Calculated properties

Task: estimate the LC-ωPBE-D3(BJ)/SMD//B3LYP-D4 with no outer waters and a literature proton hydration energy result for the aqueous half-reaction [WOF(OH)3]⁻ + H2O + e⁻ ⇌ [WF(OH)5]²⁻ (remark: the same calculation in ωB97M-V/SMD missed its lab check; the method's mean absolute error on like measurements is 0.44 V).
Answer: standard reduction potential vs SHE -1.90 V

Q: What does DFT (r2SCAN) give for a defect pair of Ga incorporated on the Si sublattice and an interstitial Cu atom (Ga_{Si}–Cuᵢ) in α-quartz SiO₂ (in the q = 0 charge state) (remark: such values missed their lab check)?
A: The initial-state O 1s binding-energy shift from the perfect crystal (one atom 3.4 Å from the defect's centre) is 0.60 eV, the initial-state Si 2p binding-energy shift from the perfect crystal (one atom 3.5 Å from the defect's centre) is -0.50 eV, the initial-state O 1s binding-energy shift from the perfect crystal (one atom 3.6 Å from the defect's centre) is 0.01 eV, the initial-state O 1s binding-energy shift from the perfect crystal (one atom 3.7 Å from the defect's centre) is 0.27 eV, the initial-state Si 2p binding-energy shift from the perfect crystal (one atom 3.8 Å from the defect's centre) is -0.50 eV and the initial-state Si 2p binding-energy shift from the perfect crystal (one atom 4.0 Å from the defect's centre) is 0.45 eV.

Task: estimate the DFT (r2SCAN) result for the 108 O atoms in In-Ga-O in the amorphous phase (In:Ga at. ratio 2:1) (quenched sample no. 5, free of defects) (remark: such values missed their lab check; a learned potential made the glass).
Answer: mean size of the quadrupole coupling C_Q of ¹⁷O (over all) 3.42 MHz, mean size of the quadrupole coupling C_Q of ¹⁷O (over the 47 bonded to 3 metals) 4.77 MHz and mean size of the quadrupole coupling C_Q of ¹⁷O (over the 61 bonded to 4 metals) 2.38 MHz

Q: What does r²SCAN+rVV10 give for Li-Ti co-doped wurtzite GaN with 2.08% Li and 4.17% Ti on the cation sites (fully relaxed, one Ga₄₅Ti₂LiN₄₈ SQS, lowest unconstrained polarization switching pathway found for 48 f.u.) (remark: not checked against measurements)?
A: The switching barrier is 111.8 meV per formula unit.

Q: What does transition-state theory with Eckart tunneling on ωB97M-V//ωB97X-D3(BJ) give for the reaction of Ni(CH₂CHCH₂)₂ with CH₃CH₂OH to form Ni(CH₂CHCH₂)(CH₃CH₂O) and CH₃CHCH₂ in the gas phase (remark: this method missed its lab check on rates)?
A: The log10 of the rate constant in cm³ molecule⁻¹ s⁻¹ (100 °C, high-pressure limit) is -21.7, the log10 of the rate constant in cm³ molecule⁻¹ s⁻¹ (200 °C, high-pressure limit) is -20.2, the log10 of the rate constant in cm³ molecule⁻¹ s⁻¹ (300 °C, high-pressure limit) is -19.3 and the log10 of the rate constant in cm³ molecule⁻¹ s⁻¹ (400 °C, high-pressure limit) is -18.6.

Task: estimate the LAK on r²SCAN geometries result for a Ga atom (bonded to 4 O; 3.47 Å from the defect) at interstitial H (charge -1; as a hydroxyl; nearest metals Ga at 2.5 Å, Ga at 2.5 Å, Ga at 2.6 Å, Ga at 3.0 Å and Ga at 3.1 Å) in Ga-Zn-O in the amorphous phase (Ga:Zn at. ratio 2:1) (remark: such values missed their lab check; a learned potential made the glass; metals trap two of the electrons; includes a lasting rearrangement of the glass; the sign means little, as η is near 1).
Answer: quadrupole coupling C_Q of ⁷¹Ga 14.3 MHz

Task: estimate the LAK on r²SCAN geometries result for an In atom (neighbours O at 2.16, 2.16, 2.24, 2.25 and 2.34 Å; H at 1.87 Å; nearest metal Zn at 3.15 Å; 1.87 Å from the defect) at an O vacancy holding two H (charge 0; as two H on metals; the missing O was bonded to 3 In; nearest metals In at 1.8 Å, In at 2.2 Å, In at 2.3 Å, In at 3.1 Å and In at 3.3 Å) in In-Zn-O in the amorphous phase (In:Zn at. ratio 5:1) (remark: such values missed their lab check, which had only other elements; a learned potential made the glass; includes a lasting rearrangement of the glass).
Answer: quadrupole coupling C_Q of ¹¹⁵In 176 MHz and field-gradient asymmetry η 0.35

Task: estimate the r²SCAN ΔSCF on HSE06 geometries result for a Si atom (bonded to 2 O at 1.60 to 1.62 Å and 2 N at 1.67 to 1.80 Å; bonded to the added O; 0.8 Å into the amorphous Si3N4 from the interface) at a Si dangling bond (backed by two N and one O) with added O (charge -1; 0.1 Å into the amorphous Si3N4 from the interface) in a stack of SiO₂/Si₃N₄ interface (remark: atoms' shifts narrowly missed their lab check; one small model of the interface; a lower structure may be missing; the frozen core made Si's shifts 12% too large in test molecules).
Answer: core-level Si 2p binding-energy shift (relative to the mean line inside the amorphous Si3N4 without the defect) 0.21 eV

Task: estimate the r²SCAN ΔSCF on r²SCAN+rVV10 geometries result for a C atom (bonded to 3 H and C; one of 2 alike) of intact adsorbed iPrOH on Mo(110), with half a layer of O in threefold hollows (2×1) (coverage 0.89 per nm²) (remark: not checked against measurements).
Answer: initial-state part of the C 1s shift (relative to C bonded to 3 H and C in gaseous iPrOH, a mean over 2 such atoms, after adding the adsorbate-free surface's work function) 1.42 eV

Q: What does ωB97M-V//ωB97X-D3(BJ) give for the gas-phase reaction HfCpCl3 + SiH3OH → Hf(OSiH3)Cl3 + CpH (second reactant: a molecular model of a lone silanol, in its smallest model; surface modeled: silica) (remark: not checked against measurements)?
A: The Gibbs energy of reaction at 100 °C and 1 bar is 2.1 kJ/mol, the Gibbs energy of reaction at 200 °C and 1 bar is 1.8 kJ/mol, the Gibbs energy of reaction at 300 °C and 1 bar is 1.7 kJ/mol and the Gibbs energy of reaction at 400 °C and 1 bar is 1.8 kJ/mol.

Task: estimate the rev-vdW-DF2 result for the band of the O-H stretch of weakly hydrogen-bonded OH bonded to two Al (the 3rd highest in wavenumber of 3 such; one mode per cell) at the reacting site after the step Ru(dmbd)(CO)3 → Ru(dmbd)(CO)2* + CO (dmbd = 2,3-dimethylbutadiene) on hydroxyl-covered (0001) face of alpha-Al₂O₃ with 15.3 bridged OH groups/nm² (cell area 1.4 nm²) (remark: such values missed their lab check in r2SCAN+rVV10; the product may have lower forms).
Answer: harmonic wavenumber 3570 cm-1

Q: What does r²SCAN ΔSCF on HSE06 geometries give for a C atom (bonded to 1 C at 1.52 Å and 3 Si at 1.96 to 2.01 Å; 1.6 Å from the defect's centre; 1.3 Å into the 4H-SiC from the interface at the Si face (0001) of 4H-SiC) at a regular C-C bond with added F (charge +1; 0.2 Å into the 4H-SiC from the interface at the Si face (0001) of 4H-SiC) in a stack of SiO₂/4H-SiC (polar faces, model 4) (remark: atoms' shifts narrowly missed their lab check; one small model of the interface; the passivant doesn't stay bonded at the defect; a bond of the stack has broken; the named bond stays whole, and another breaks)?
A: The core-level C 1s binding-energy shift (relative to the mean line inside the 4H-SiC without the defect) is 1.71 eV.

Q: What does harmonic transition-state theory on r²SCAN+rVV10//rev-vdW-DF2 give for the reaction RuF5* → RuF4* + F* on Ru(0001) precovered with 7.9 NH per nm² (1.02 nm² cell) (remark: the same calculation in rev-vdW-DF2 missed its lab check on clean surfaces' barriers; the layer rearranges into a higher form than its reference, and a lower one may exist; may be too fast, as any rise to the separated fragments isn't counted)?
A: The log10 of the forward rate constant in s⁻¹ (200 °C) is 6.9, the log10 of the forward rate constant in s⁻¹ (300 °C) is 8.1, the log10 of the forward rate constant in s⁻¹ (400 °C) is 9.0 and the log10 of the reaction probability per collision from the gas (300 °C, if the layer doesn't block it) is 0.0.

Task: estimate the DD-PBE0 on HSE06 geometries result for a defect pair of Ge incorporated on the Zr sublattice and Mg incorporated on the Zr sublattice (GeZr–MgZr) in m-ZrO₂ (charge -1, spin 1/2, about C1 symmetry, nucleus: Zr with 7 O at 2.01 to 2.33 Å, 2.16 Å from the atom with the most spin) (remark: this charge is never the stable one; the isotropic part is numerically unsure by about 3 MHz; the isotropic part lacks core polarization).
Answer: isotropic ⁹¹Zr hyperfine coupling a 13.1 MHz

Task: estimate the ωB97M-V//ωB97X-D3(BJ) result for gaseous SbMe2(tBu) (name: (tert-butyl)dimethylantimony).
Answer: Sb 5p share of the orbital emptied by vertical ionization 58 %, C 2p share of the orbital emptied by vertical ionization 20 %, Sb 5s share of the orbital emptied by vertical ionization 12 %, H 1s share of the orbital emptied by vertical ionization 8 % and root-mean-square radius of the orbital emptied by vertical ionization 2.0 Å

Q: What does hybrid DFT (HSE06) give for Ni incorporated on the La sublattice (NiLa) in A-type La₂O₃ (total spin moment of 2 μB in the -1 charge state and 1 μB in the -2 charge state, with a metastable structure in the -2 charge state) (remark: it has rearranged away from the named sites; one vibration describes it poorly; such barriers missed their lab check, and real ones can be far lower)?
A: The classical capture barrier from the configuration-coordinate curves (electron capture at charge -1) is 0.00 eV and the Marcus capture barrier (electron capture at charge -1) is 0.00 eV.

Task: estimate the HSE06 on r²SCAN geometries result for an extra Al atom in amorphous GeSe (charge +2, Fermi level at mid-gap, mean over cells' lowest sites) (remark: not checked against measurements; a learned potential made the glass; charge or spin leaves the guest in some cells).
Answer: solution energy (against a free Al atom) -3.81 eV

Task: estimate the HISS + transition-state theory with r²SCAN prefactors result for oxygen vacancy in amorphous aluminum–tin–zinc oxide (Al:Sn:Zn atomic ratio 1:2:4) (avg. over sites) (remark: a learned potential made the glass; not checked against measurements).
Answer: log10 of the lowest-barrier hop's rate per second (charge +2, the vacancy moves, at 100 °C) 2.8, log10 of the lowest-barrier hop's rate per second (charge +2, the vacancy moves, at 250 °C) 5.8 and log10 of the lowest-barrier hop's rate per second (charge +2, the vacancy moves, at 400 °C) 7.4

Task: estimate the HISS result for tungsten on the hafnium site near the a-HfO₂/1L-WS₂ interface (2.3 Å into the amorphous HfO2 from interface 1, at a site bonded to 6 O, Fermi level at the VBM of monolayer WS2, against bcc W and hcp Hf) (remark: one site in one model; a hybrid's energy for a metal is a doubtful reference; not checked against measurements).
Answer: formation energy (charge +1) 3.55 eV and formation energy (charge 0) 6.41 eV

Task: estimate the DFT (r2SCAN) result for a Zn atom (bonded to 5 O at 1.95 to 2.21 Å) in In-Zn-O in the amorphous phase (In:Zn at. ratio 1:5) (quenched sample no. 6, free of defects) (remark: such values missed their lab check; a learned potential made the glass; the sign means little, as η is near 1).
Answer: quadrupole coupling C_Q of ⁶⁷Zn 9.0 MHz and field-gradient asymmetry η 0.97

Task: estimate the r²SCAN+rVV10 result for a shorted metal-ferroelectric-metal structure of Pca2_1 ZrO₂(111) with Ru(0001) as top and bottom electrodes (6 cation planes thick, hcp Ru strained to fit the film, abrupt single-domain model, polarization counted from cubic fluorite, with 1/2 O removed and 1/2 N added for each outermost cation at its top interface) (remark: not checked against measurements).
Answer: difference between the polarities in the two interfaces' mean electron barrier (polarized up minus down) -0.18 eV, energy difference between the polarities (polarized up minus down) -0.22 J/m² and voltage on the top electrode that makes both polarities equally stable (to first order) 0.33 V

Q: What does r²SCAN on r²SCAN+rVV10 geometries give for a free-standing (010) film of 6 cation layers cut from non-polar orthorhombic (Pbcn) HfO2 (indexed on a 4.9 × 5.7 × 5.2 Å cell, with 1 H2O taken up on each face per 25 Å² cell) (remark: not checked against measurements)?
A: The energy of the crystal that it was cut from relative to the bulk monoclinic (P21/c) phase is 92.7 meV per cation.

Q: What does r²SCAN+rVV10 give for bare InP(110) following chlorine adsorption, 2.7 × 10¹⁴ cm⁻² Cl added (1.47 nm² surface cell) (remark: a rebuilt layer, which a real surface needn't reach; from a provisional projection)?
A: The mean Cl-In ICOHP (added Cl bonded to 2 In) is -3.51 eV and the mean Cl-In bond order ICOBI (added Cl bonded to 2 In) is 0.51.

Q: What does DD-PBE0 on HSE06 geometries give for a defect pair of Sn incorporated on the In sublattice and an O interstitial (Sn_{In}–Oᵢ) in bixbyite In₂O₃ (charge 0, spin 1/2, on the In site with 6 O at a mean 2.19 Å, about C1 symmetry, nucleus: In with 6 O at 2.11 to 2.22 Å, 2.11 Å from the atom with the most spin) (remark: this charge is never the stable one)?
A: The quadrupole coupling eQVzz/h of ¹¹⁵In is 192 MHz and the net spin on the atom (in its Voronoi cell) is -0.006 electrons.